Formula	Symmetry	Case	Method	Remark	Result
ScHf2Zr2	C2/m	-	r²SCAN	-	electronic DOS in a window of about ±0.4 eV centered on the Fermi energy 1.349 states/eV per atom; highest zone-center phonon frequency of the computed cell 199.8 cm-1; ΔE_mix vs. I4/m ScZr4 and I4/m ScHf4 0.367 meV atom⁻¹
β-Nb2N	-	-	r²SCAN	-	electronic DOS in a window of about ±0.4 eV centered on the Fermi energy 0.407 states/eV per atom
TiNbVBi	I4/mmm	-	HSEsol+SOC	-	electronic DOS in a window of about ±0.4 eV centered on the Fermi energy 0.501 states/eV per atom; ΔE_mix vs. P4/mmm Ti2VBi and P4/mmm Nb2VBi -11.32 meV atom⁻¹
MgY2Ni	Cmmm	-	vdW-DF3-opt1	-	electronic DOS in a window of about ±0.4 eV centered on the Fermi energy 0.793 states/eV per atom
ordered Sn0.5Si0.5Pb	No. 160	-	HSE	-	electronic DOS in a window of about ±0.4 eV centered on the Fermi energy 0.126 states/eV per atom
MgZnLa4N4	No. 65	-	LAK	-	electronic DOS in a window of about ±0.4 eV centered on the Fermi energy 0.311 states/eV per atom
Hf2Al	Amm2	-	AM05	-	electronic DOS in a window of about ±0.4 eV centered on the Fermi energy 0.692 states/eV per atom
CdHgSnSiBi4	No. 82	-	GGA-PBEsol	-	electronic DOS in a window of about ±0.4 eV centered on the Fermi energy 0.191 states/eV per atom; highest zone-center phonon frequency of the computed cell 278.7 cm-1; ΔE_mix vs. I-4 Hg2SnSiBi4 and I-4 Cd2SnSiBi4 1.067 meV atom⁻¹
Sc3Hf2ZrRu6	No. 71	-	GGA-PBEsol	-	electronic DOS in a window of about ±0.4 eV centered on the Fermi energy 0.530 states/eV per atom; VRH shear modulus G 87.82 GPa; Hill-averaged Young's modulus 227.8 GPa; highest zone-center phonon frequency of the computed cell 286.4 cm-1; ΔE_mix vs. Fm-3m ScZrRu2 and Fm-3m ScHfRu2 -0.154 meV atom⁻¹; ν_H 0.297
HfTa2V3C6	P4mm	-	r²SCAN	-	electronic DOS in a window of about ±0.4 eV centered on the Fermi energy 0.511 states/eV per atom
BaSrCa2N8	P2	-	LDA	-	electronic DOS in a window of about ±0.4 eV centered on the Fermi energy 0.468 states/eV per atom
FeN	I4/mmm	-	HSE03	-	electronic DOS in a window of about ±0.4 eV centered on the Fermi energy 0.265 states/eV per atom; highest zone-center phonon frequency of the computed cell 518.1 cm-1; largest single-site spin moment (m_max) 3.978 μB
Ti8NbVCo2	No. 139	-	MS-B86bl	-	electronic DOS in a window of about ±0.4 eV centered on the Fermi energy 1.502 states/eV per atom
In6N2P2SbAs	No. 1	-	LDA	-	electronic DOS in a window of about ±0.4 eV centered on the Fermi energy 0.090 states/eV per atom
Ta5NbC3	No. 8	-	AM05	-	electronic DOS in a window of about ±0.4 eV centered on the Fermi energy 0.402 states/eV per atom
Bi4Se3	No. 166	cell parameters taken from Sb4Se3	r2SCAN+D3(BJ)	-	electronic DOS in a window of about ±0.4 eV centered on the Fermi energy 0.148 states/eV per atom
Hf6ZrTiPd4	No. 107	-	HSE03	-	electronic DOS in a window of about ±0.4 eV centered on the Fermi energy 0.587 states/eV per atom; ΔE_mix vs. P4mm Hf3TiPd2 and P4mm Hf3ZrPd2 5.627 meV atom⁻¹
TlFeS2	C2/m	-	r²SCAN	not the ground state; doubtful	electronic DOS in a window of about ±0.4 eV centered on the Fermi energy 0.681 states/eV per atom
MnV3Se8	P-3m1	-	rVV10	-	electronic DOS in a window of about ±0.4 eV centered on the Fermi energy 0.639 states/eV per atom; spin polarisation in the vicinity of the Fermi level 55.16 %; VRH shear modulus G 22.04 GPa; Hill-averaged Young's modulus 56.09 GPa; elastic constant C11 102.2 GPa; elastic constant C12 29.05 GPa
La4Co3IrGe4	I-42m	-	BEEF-vdW	-	electronic DOS in a window of about ±0.4 eV centered on the Fermi energy 0.756 states/eV per atom; spin polarisation in the vicinity of the Fermi level 11.23 %; largest single-site spin moment (m_max) 0.686 μB
Hf5TiMo2Ga4	No. 8	-	vdW-DF2	-	electronic DOS in a window of about ±0.4 eV centered on the Fermi energy 0.494 states/eV per atom
YVOSe2	No. 12	-	AM05	-	electronic DOS in a window of about ±0.4 eV centered on the Fermi energy 0.600 states/eV per atom; spin polarisation in the vicinity of the Fermi level 93.84 %; largest single-site spin moment (m_max) 1.992 μB
V4NiPd	No. 10	-	vdW-DF2	-	electronic DOS in a window of about ±0.4 eV centered on the Fermi energy 1.181 states/eV per atom
SnIn4Te7	No. 164	-	rVV10	-	electronic DOS in a window of about ±0.4 eV centered on the Fermi energy 0.421 states/eV per atom; VRH shear modulus G 10.82 GPa; Hill-averaged Young's modulus 29.41 GPa; elastic constant C11 61.95 GPa; elastic constant C12 28.76 GPa; elastic constant C13 25.35 GPa
Ba4InGa5Si2	No. 44	-	GGA-PBEsol	-	electronic DOS in a window of about ±0.4 eV centered on the Fermi energy 0.581 states/eV per atom
Ti2Bi5Se12	No. 12	-	r2SCAN+rVV10	-	electronic DOS in a window of about ±0.4 eV centered on the Fermi energy 0.352 states/eV per atom
ZrTi4HfN6	No. 156	-	r²SCAN	-	electronic DOS in a window of about ±0.4 eV centered on the Fermi energy 0.381 states/eV per atom
SrCaLa4C2Sn2	No. 139	-	GGA-PBEsol	-	electronic DOS in a window of about ±0.4 eV centered on the Fermi energy 0.374 states/eV per atom; VRH shear modulus G 41.91 GPa; Hill-averaged Young's modulus 101.7 GPa; highest zone-center phonon frequency of the computed cell 420.3 cm-1; ν_H 0.214; aggregate compressional wave velocity V_P 4.452 km s⁻¹
Ta4Nb4MnFe	No. 65	-	HISS	-	electronic DOS in a window of about ±0.4 eV centered on the Fermi energy 0.567 states/eV per atom
Zr6NiInGa	No. 174	-	MS2	-	electronic DOS in a window of about ±0.4 eV centered on the Fermi energy 1.122 states/eV per atom
L12 HfPt3	Pm-3m	-	MS-PBEl	-	electronic DOS in a window of about ±0.4 eV centered on the Fermi energy 0.097 states/eV per atom
HfTiGa2Sb2	No. 74	-	LDA	-	electronic DOS in a window of about ±0.4 eV centered on the Fermi energy 0.750 states/eV per atom